{"formula": "the reaction HCOOH* → CHOH* + O* on Ru(0001) precovered with 4.9 C2H5 per nm²", "case": "1.02 nm² cell", "xc": "r2SCAN+rVV10//rev-vdW-DF2", "remark": "not checked against measurements; the layer rearranges into a higher form than its reference, and a lower one may exist; an adsorbed state may be short-lived; the layer has a lower arrangement that the search missed; the search may have missed a lower arrangement of the layer", "reaction energy (each species adsorbed separately) [eV]": -0.46}
{"formula": "the aqueous equilibrium [Ba(H2O)9]²⁺ + C2H6O7P2²⁻ ⇌ [Ba(C2H6O7P2)(H2O)7] + 2 H2O", "case": "ligand, in any protonation state: 1-hydroxyethane-1,1-diphosphonate", "xc": "r2SCAN-D4/SMD//B3LYP-D4 with no outer waters", "remark": "the same calculation in ωB97M-V/SMD missed its lab check; the method's mean absolute error on like measurements is 10.1 log units", "log10 of the binding constant at 25 °C": 8.9}
{"formula": "Si on C's site near the interface of nitrided SiO2 on the polar faces of 4H-SiC", "case": "3.1 Å into the 4H-SiC from interface 2, the C face, (000-1), of 4H-SiC against nitrided SiO2, at a site bonded to 4 Si", "xc": "HSE06", "remark": "one site in one model; a broken-symmetry spin state", "net spin moment (charge state +2) [μB]": 0.00, "length of the Si atom's shortest bond, to C (charge state +2) [Å]": 1.964, "intrinsic atomic orbital (IAO) charge of the Si atom (charge state +2) [e]": 0.17, "largest Hirshfeld spin of one atom, on C (charge state +2) [μB]": -0.42}
{"formula": "Ca and Zr co-doped wurtzite GaN (16.7% and 16.7% of cation sites, respectively)", "case": "(0001) film, +2% biaxial strain, Ga₃₂Ca₈Zr₈N₄₈ SQS cell, homogeneous polarization switching via the h-BN-like structure", "xc": "r2SCAN+rVV10", "remark": "not checked against measurements", "switching barrier [meV per formula unit]": 244.1, "energy of the reversed state relative to the start, with the dopants left in place [meV per formula unit]": -3.6, "spontaneous polarization (half the charge switched along c) [μC/cm²]": 102.7}
{"formula": "A-type lanthana", "case": "complex formed by a native O interstitial and the H interstitial, q = -1, on a 6-fold coordinated O site, C2h", "xc": "HSE06 at r2SCAN's lattice", "remark": "the structure may be metastable in r2SCAN", "mean distance from H to 2 O neighbours (for the defect's H, 70-site cell, one k-point) [Å]": 1.160, "distance H···O (to the nearest acceptor that the defect's H faces, 70-site cell, one k-point) [Å]": 1.161, "bond length O-H (the shortest at the defect, 70-site cell, one k-point) [Å]": 1.159}
{"formula": "vacancy-compensated Sr-doped Hf₀.₅Zr₀.₅O₂ in the antipolar Pbca structure, 3.12% Sr on cation sites, 1.56% V_O on O sites", "case": "Zr₁₆Hf₁₅SrO₆₃ SQS supercell, one configuration, matched to the polar phase's (001) plane at 0% biaxial strain, own lowest-energy orientation", "xc": "r2SCAN+rVV10", "remark": "not checked against measurements", "energy relative to the polar Pca21 film [meV per formula unit]": -15.0}
{"formula": "cobalt disilicide (CoSi₂)", "sg": "Fm-3m, No. 225", "case": "added In atom, on a Si site, having kicked out the Si atom", "xc": "PBEsol + defect scattering theory", "remark": "not checked against measurements; less reliable, as a host atom has left its site", "residual resistivity in the dilute limit [μΩ cm per at.%]": 17.4}
{"formula": "α-quartz SiO2", "sg": "P3221", "case": "C on O's site next to S on O's site, in its lowest form at each charge", "xc": "r²SCAN", "remark": "not checked against measurements", "relaxation volume (charge 0) [Å³]": 14.5, "slope of the formation energy with tensile biaxial strain in the (001) plane (charge 0) [meV/%]": -33, "slope of the formation energy with tensile strain under uniaxial stress along [100] (charge 0, minimum over orientations) [meV/%]": -68, "slope of the formation energy with tensile strain under uniaxial stress along [100] (charge 0, maximum over orientations) [meV/%]": 17}